Calculated properties

formula; case; theory; remark; ΔE_ads prior to reaction (< 0 when bound) [eV]; net energy change from isolated reactants to isolated products [eV]; energy of reaction from infinitely separated reactants to surface-bound products prior to desorption [eV]
amorphous SiO2 with 4.1 F per nm²; "etch step (*O)SiF3 + CHF3(g) → *OCHF2 + SiF4(g) (CHF3 breaking the last Si-O back bond; once the site has reacted with 2 HF), at the Si that starts bonded to F at 1.56, F at 1.57, F at 1.57 and O at 1.60 Å, whose 1.60 Å bond breaks, 1.45 nm² cell"; HSE06-D3(BJ)//r2SCAN+rVV10 with a CCSD(T) cluster correction; "not checked against measurements; one patch of a glass that a learned potential made; one site of one small amorphous model; the surface is metastable, as it has a lower form"; -0.25; 0.09; -0.17